Computed values

Compound  Symmetry  Case  Functional  Remark  Result
a single Si adatom on Co(0001)  -  -  transition-state theory on r2SCAN+rVV10 with RPBE's prefactor  this method missed its lab check on barriers; only a scale, as the barrier is under 3 kT  rate constant k_hop(250 °C) per path, easiest direction 3.4e+11 s⁻¹; rate constant k_hop(400 °C) per path, easiest direction 5.5e+11 s⁻¹
a-SiC:H with 42 at.% H (modeled as Si₄₀C₄₄H₆₀)  -  reaction Si-CH3 + HF → Si-F + CH4 of one molecule with one Si-CH3 bond, attack at Si in 4-fold C coordination, breaking a typical 1.88 Å bond to C, which has 3 H and 1 Si nearest neighbors and bond angles of 106°, 108° and 120° with that bond  r2SCAN+rVV10  barely checked against measurements; the glass is a bond-switching model; probably about 0.2 eV too low, to judge by coupled cluster on molecules  ΔE‡ (relative to the separated gas molecule and glass) 1.68 eV; ΔE‡ relative to the molecule's lowest minimum beside the bond 2.05 eV
gas-phase reaction Sn(iPr-amd)2 → Sn(iPr-amd) + iPr-amd  -  iPr-amd: N,N'-diisopropylacetamidinato  ωB97M-V//PBE0-D3(BJ)  not checked against measurements  BDE_298 307.1 kJ/mol; reaction Gibbs energy, Δ_rG, at T = 298 K and p = 1 bar 234 kJ/mol; reaction Gibbs energy, Δ_rG, at T = 500 K and p = 1 bar 183 kJ/mol; reaction Gibbs energy, Δ_rG, at T = 700 K and p = 1 bar 133 kJ/mol
low-density amorphous InGaZnO₄ (5.24 g/cm³)  -  Zn atom (neighbours O at 1.93, 1.96 and 2.00 Å; H at 1.62 Å; nearest metal Ga at 2.95 Å; 1.62 Å from the defect) at an O vacancy holding one H (charge +1; as H on metal; the missing O was bonded to 1 Ga and 2 Zn; nearest metals Ga at 1.6 Å, Zn at 2.0 Å, Zn at 2.1 Å, Zn at 3.4 Å and Ga at 3.6 Å)  r2SCAN  not checked against measurements; a learned potential made the glass; without the cell's charged background, about 0.2 eV higher per unit of positive charge; with the core hole its sign may differ  Zn 1s BE shift (initial state only) vs. mean Zn BE of the defect-free film 0.43 eV; Zn 1s BE shift (initial state only, same atom, defective minus pristine) 0.87 eV
wurtzite-type GaN  -  (0001)-oriented film, 0% biaxial strain  PBEsol  not checked against measurements  longitudinal acoustic velocity along c (open circuit) 7.96 km/s
Al_Ni substitutional defect in amorphous Ni₅₅W₄₅  -  avg. over sites  r2SCAN  not checked against measurements; a learned potential made the glass  substitution energy relative to bulk Al and bulk Ni -0.70 eV
zirconium oxide  P4₂/nmc  Pdᵢ defect  DD-RSH-CAM  a further charge may be stable; a lower state may be missing; this method missed its lab check  maximum stable charge state 4 e; lowest stable net charge 0.00 e
an O vacancy near the interface of amorphous Al2O3 on bixbyite In2O3(001)  -  1.2 Å into the amorphous Al2O3 from interface 1, total charge +1, reaction: H in the O vacancy → the vacancy + H on a nearby anion  r2SCAN + transition-state theory with a kT/h prefactor  one path at one site in one model; may include a change elsewhere in the stack; not checked against measurements  base-10 logarithm of the zero-point-corrected forward rate in s⁻¹ at 125 °C -6.4; base-10 logarithm of the zero-point-corrected forward rate in s⁻¹ at 400 °C 1.7; log10(k_reverse [s⁻¹]) at 125 °C, incl. ZPE 9.0; log10(k_reverse [s⁻¹]) at 400 °C, incl. ZPE 10.8